Calculated properties

- cubic Cu (space group Fm-3m), uniaxial strain ⊥ (110), zero transverse strain: DFT (r2SCAN) stiffness of the softest long-wavelength acoustic wave (at 12% tensile strain) 1.7 GPa
- ferroelectric TaLiO3, boron at the oxygen position (B_O), under the most favourable growth conditions for the dopant, Δμ_B = -0.67 eV and Δμ_O = -4.06 eV relative to the elemental phases: r²SCAN with HSE06 band edges (remark: not checked against measurements) formation energy with Fermi level at valence band top (charge +4) -11.72 eV, formation energy with Fermi level at valence band top (charge +3) -8.43 eV
- F-atom loss on electron ionization of gaseous SbOF (products: SbO⁺ + F + 2 e⁻): PBE0-D3(BJ)//ωB97X-D3(BJ) (remark: not checked against measurements) thermochemical threshold energy at 0 K 12.75 eV
- uncovered (111) face of CoSi2 with a terminal silicon–cobalt–silicon trilayer, N atom (in C6H18N3Sn; bonded to 2 C and Sn) of reacted Sn(NMe2)4 (split into C6H18N3Sn (on Co and Si) and C2H6N (on Si)), adsorbed at a surface density of 0.91 × 10¹⁴ per cm²: r²SCAN on r²SCAN+rVV10 geometries (remark: other products may be lower; the hole is probably overscreened in this small cell) Bader charge of N (with the core hole, counting its charge) -1.18 e, adsorbate's gain of Bader electrons with the core hole (which overstates the charge transfer) 0.69
- an isolated pair of neutral Fe and I atoms, lowest electronic state found, head-on collision, by centre-of-mass energy: scalar-relativistic CCSD(T) (remark: not checked against measurements; less sure, as one determinant describes the pair poorly) distance of closest approach (at 100 eV) 1.114 Å
- hydroxylated monoclinic HfO2(-111), with 2.3 terminal OH and 2.3 bridging OH per nm², band of the antisymmetric Hf-O stretch of O bonded to two Hf (mixed with the antisymmetric Hf-O stretch of O bonded to three Hf; one mode per cell) at the reacting site after the step O-H* + O-HfCl3* → (O)2HfCl2* + HCl (earlier: HfCl4 binds at O-H and loses Cl as HCl), 1.3 nm² cell: DFT-PBEsol (remark: the product may have lower forms) mean length of the stretching bonds 1.899 Å
- gaseous TiCl3(acac), name: (acetylacetonato)trichlorotitanium: ωB97M-V//ωB97X-D3(BJ) Ti 3d share of the extra electron's orbital in the relaxed anion 75 %, Cl 3p share of the extra electron's orbital in the relaxed anion 13 %, share of the extra electron's orbital in the relaxed anion that lies outside the free atoms' occupied shells 8 %, root-mean-square radius of the extra electron's orbital in the relaxed anion 1.3 Å
- zincblende BP, fluorine at the phosphorus position (F_P): DFT (r2SCAN) unpaired electrons (charge +1) 1, unpaired electrons (charge 0) 0.0, unpaired electrons (charge -1) 1, local moment on the F atom (charge +1, in its PAW sphere) 0.03 μB, local moment on the F atom (charge -1, in its PAW sphere) 0.03 μB
- cubic Mo (space group Im-3m), substrate-free layer, 0.63 nm thick, parallel to the (100) plane, 4-atomic-layer slab, ordered F adsorption on the top side at a coverage of 10.1 × 10¹⁴ atoms/cm², conduction along [011] at 300 K: PBEsol on rescaled r²SCAN geometries (remark: not checked against measurements; for the clean film: functionals differ widely on its moments) ratio to the clean film's ballistic conductance (along the same crystal direction) 0.637
- Ni(iPr-amd)2 adsorbed on Al/Ni-terminated NiAl(110) precovered with 21.9 Ni per nm², 1.64 nm² cell, iPr-amd: N,N'-diisopropylacetamidinate: optB88-vdW//rev-vdW-DF2 (remark: the same calculation in rev-vdW-DF2 missed its lab check on clean surfaces; it binds differently on the clean surface) change in adsorption energy from the clean surface (positive if weaker) -1.57 eV
- hydrogenated amorphous silicon carbonitride (SiCN:H) with 39% H (modelled as Si36N22C28H54), one NH3 molecule: transition-state theory on r²SCAN on r²SCAN+rVV10 geometries (remark: not checked against measurements; the glass is a bond-switching model; may hold only below about 10^4 Pa; uncertain by an order of magnitude or more; a real film may be far more permeable; in some cells a lower path may be missing) log10 of the permeability in mol/(m s Pa) (dilute gas, 25 °C, median over 5 cells) -24.2
- gaseous ZrI⁺, triplet, cation of: zirconium monoiodide: ωB97X-D3(BJ) zero-point energy 0.018 eV, harmonic wavenumber 292 cm-1
- Si-substituted R3m InGaZnO4 (In-site fraction 4%, dopant density 4.9×10²⁰ cm⁻³), crystal with separate Ga and Zn layers, neutral dopants in a periodic supercell, undoped r2SCAN lattice parameters, without SOC: TASK on r²SCAN geometries (remark: not checked against measurements) dopant scattering potential for electrons (rms matrix element times cell volume, between states 0.50 Å⁻¹ apart and 0.80 eV from the band edge) 30 eV Å³
- gaseous Y(SiH3)Cl2, name: dichloro(silyl)yttrium: B2GP-PLYP-D3(BJ)//ωB97X-D3(BJ) (remark: not checked against measurements) vertical ionization energy 8.88 eV, adiabatic ionization energy 8.05 eV, vertical electron affinity 1.41 eV, adiabatic electron affinity 1.56 eV, anion vertical detachment energy 1.69 eV
- the gas-phase dissociative ionization e⁻ + Hf(SiH3)Cl3 → HfCl3⁺ + SiH3 + 2 e⁻: ωB97M-V//ωB97X-D3(BJ) (remark: not checked against measurements) thermochemical threshold energy at 0 K 10.45 eV
- cubic InP (space group F-43m), extrinsic Frank partial, (111) stacking fault bounded by 1/3⟨111⟩ partials running along ⟨110⟩, minimum-energy core found, arrayed dipoles with a core-to-core spacing of 21 Å: dielectric-dependent r²SCAN hybrid on r²SCAN geometries (remark: the same calculation in HSE06 missed its lab check; the cell has little or no gap, so it may not be converged) highest filled level above the bulk valence band (over both cores, with a bulk gap of 1.5 eV) 0.85 eV, lowest empty level above the bulk valence band (over both cores, with a bulk gap of 1.5 eV) 1.30 eV
- gas-phase reaction HfCpCl3 + SiH(OSiH3)3 → HfHCpCl2 + SiCl(OSiH3)3, second reactant: a molecular model of a hydride; surface modeled: silica: ωB97M-V//ωB97X-D3(BJ) (remark: another of the model's groups binds in the highest saddle, which may lie too low) Eckart tunneling factor at the highest transition state (100 °C) 1, Eckart tunneling factor at the highest transition state (200 °C) 1, Eckart tunneling factor at the highest transition state (300 °C) 1, Eckart tunneling factor at the highest transition state (400 °C) 1
- bare W(110), reaction Mo(NtBu)2(NMe2)2 → Mo(NtBu)2(NMe2)* + NMe2* (Mo(NtBu)2(NMe2)2 = bis(tert-butylimido)bis(dimethylamido)molybdenum) at a full inhibitor layer of (dimethylamino)trimethylsilane (bound by SiMe3(NMe2) → SiC5H14N* + ½ H2; 2.0 per nm²), less one molecule per cell,, 1.48 nm² cell: optB88-vdW//r²SCAN+rVV10 (remark: not checked against measurements; the inhibitors move aside, over an unknown barrier) reaction energy (from the separated reactants to the adsorbed products) -3.14 eV
- monoclinic ZrO2(-111) hydroxylated to 4.5 bridged OH groups/nm², surface O atom (bonded to H and 2 Zr; level with the surface's top heavy atom; one of 3 alike): HSE06 ΔSCF on r²SCAN+rVV10 geometries (remark: its lab check passed, but had no case like this) core-level O 1s binding energy (from the vacuum level, calibrated to one measured line) 535.68 eV, core-level O 1s binding-energy shift (relative to the substrate's own line) 1.04 eV
- W single atom on pristine 1H-phase WSe2 monolayer, free-standing: r²SCAN+rVV10 (remark: this method missed its lab check) energy relative to the free atom (at the transition state for passing through) -0.73 eV, energy relative to bulk W (at the transition state for passing through) 7.63 eV
- amorphous SiO2 with 4.1 OH per nm², bis(ethylbenzene)molybdenum adsorbed on a full inhibitor layer of bis(dimethylamino)dimethylsilane (bound by SiMe2(NMe2)2 + H* → SiC4H12N* + C2H7N; 2.1 per nm²), 1.45 nm² cell, gas at 10 Pa: transition-state theory on r²SCAN+rVV10 (remark: not checked against measurements; one patch of a glass that a learned potential made; the slab has a lower form; with estimated vibrations) log10 of the equilibrium fractional coverage by the intact molecule, ignoring reactions (250 °C) -8.4
- amorphous InGaZnO4 generated with a cooling rate of 3 K/ps, Zn atom (with a share of the trapped electrons; neighbours O at 1.93, 2.05 and 2.20 Å; nearest metal Ga at 2.39 Å; 4.01 Å from the defect) at interstitial H (charge -1; as a hydroxyl; nearest metals Ga at 2.4 Å, Zn at 2.5 Å, Zn at 2.6 Å, In at 2.7 Å and In at 2.8 Å): DFT (r2SCAN) (remark: a learned potential made the glass; metals trap two of the electrons, and in HSE06 such forms are almost never as stable as charge +1; includes a lasting rearrangement of the glass) gain of s electrons in the atom's sphere (relative to the same atom without the defect) 0.09
- SiGe:In (F-43m, N_In = 2.2×10²⁰ cm⁻³, 0.926% of Ge sites), ordered alloy supercell, periodic charge-neutral doping, pristine r2SCAN lattice constants, SOC not included: LAK on r²SCAN geometries (remark: the same calculation in HSE06 missed its lab check) optical effective mass of the holes 0.322 m_e, unscreened plasma energy 0.964 eV
- Ga-doped tetragonal (P42/nmc) Hf0.5Zr0.5O2 with Ga on 6.25% of cation sites and compensating vacancies on 1.56% of O sites, epitaxial constraint: polar phase (111), biaxial strain 0%, orientation of lowest energy for this phase, 1 SQS, Hf15Zr15Ga2O63: DFT (LDA) (remark: the same calculation in r2SCAN+rVV10 missed its lab check; linear only in small fields) mean static permittivity (at fixed strain) 41.5, static permittivity normal to the film (at fixed strain, with its fourfold axis at about 55° to the film's normal) 39.9, lowest principal static permittivity (at fixed strain) 19.9, middle principal static permittivity (at fixed strain) 52.1, highest principal static permittivity (at fixed strain) 52.6
- dissociative (e,2e) ionization of gas-phase As(SH) to SH⁺ and neutral As: B2GP-PLYP-D3(BJ)//ωB97X-D3(BJ) (remark: not checked against measurements) thermochemical threshold energy at 0 K 12.73 eV
- tetragonal Sn2Ni4Ca (space group I4/mcm), geometry optimized at the r²SCAN level: PBEsol + Boltzmann transport with a constant relaxation time (remark: the same calculation in r2SCAN missed its lab check on Hall coefficients for a constant mean free path; so anisotropic that a polycrystal's value can lie far from the mean) ordinary weak-field Hall coefficient at 295 K (negative if electron-like) (field along a) -0.514 ×10⁻¹⁰ m³/C, ordinary weak-field Hall coefficient at 295 K (negative if electron-like) (field along c) -2.96 ×10⁻¹⁰ m³/C, ordinary weak-field Hall coefficient at 295 K (negative if electron-like) (averaged over directions) -1.33 ×10⁻¹⁰ m³/C
- the aqueous equilibrium [Zn(NH3)2(H2O)4]²⁺ + NH3 ⇌ [Zn(NH3)3(H2O)3]²⁺ + H2O: ωB97M-V/SMD//B3LYP-D4 with 12 explicit outer waters plus a DLPNO-CCSD(T) correction found without them (remark: the same calculation in ωB97M-V/SMD missed its lab check; the method's mean absolute error on like measurements is 2.3 log units) log10 of the binding constant at 25 °C 3.0
- a-SiCN:H with 21 at.% H (modeled as Si46N32C26H28), reaction Si-C + H2O → Si-OH + H-C of one molecule with one Si-C bond, at one 2.08 Å bond picked as typical, with the attacked Si bonded to 1 H, 1 N and 2 C, and the leaving C to 1 H and 3 Si at angles of 93°, 120° and 138° to the bond, before the molecule comes: r²SCAN+rVV10 (remark: the glass is a bond-switching model) Bader charge of the attacked Si 2.66 e, Bader charge of the leaving C -1.91 e
- Si₃≡C• defect near the nitrided SiO2/4H-SiC interface on the (0001) and (000-1) faces, 0.9 Å into the 4H-SiC from interface 2, the C face, (000-1), of 4H-SiC against nitrided SiO2, total charge 0, reaction: C• + H2 → C-H + H: DFT (r2SCAN) (remark: one path at one site in one model; only H's modes are counted; the same calculation in HSE06 missed its lab check) zero-point correction to the forward barrier (with hydrogen) -0.144 eV, zero-point correction to the forward barrier (with deuterium) -0.102 eV, zero-point correction to the reverse barrier (with hydrogen) -0.076 eV, zero-point correction to the reverse barrier (with deuterium) -0.053 eV, zero-point correction to the reaction energy (with hydrogen) -0.068 eV, zero-point correction to the reaction energy (with deuterium) -0.048 eV
- reaction AlCl3I(a) → AlCl3(a) + I(a) on Al-terminated γ-TiAl(110): harmonic transition-state theory on r²SCAN+rVV10//rev-vdW-DF2 (remark: the same calculation in rev-vdW-DF2 missed its lab check on barriers; the slab's lower magnetic state isn't used) log10 of the forward rate constant in s⁻¹ (200 °C) 4.3, log10 of the forward rate constant in s⁻¹ (300 °C) 5.7, log10 of the forward rate constant in s⁻¹ (400 °C) 6.6, log10 of the backward rate constant in s⁻¹ (300 °C, per site at unit coverages) -0.5
- gaseous AlH(OSiH3), name: hydrido(siloxo)aluminium: ωB97M-V//ωB97X-D3(BJ) Al 3p share of the extra electron's orbital in the relaxed anion 43 %, Al 3s share of the extra electron's orbital in the relaxed anion 34 %, H 1s share of the extra electron's orbital in the relaxed anion 16 %, root-mean-square radius of the extra electron's orbital in the relaxed anion 2.0 Å
- Se–Y pair (neutral atoms, isolated), lowest state found, referenced to the free atoms: scalar-relativistic MP2 (remark: not checked against measurements) interaction energy (0.4 Å apart) 3950.0 eV, interaction energy (0.45 Å apart) 2838.1 eV, interaction energy (0.6 Å apart) 1134.8 eV, interaction energy (0.7 Å apart) 646.3 eV, interaction energy (0.8 Å apart) 396.6 eV, interaction energy (0.9 Å apart) 256.1 eV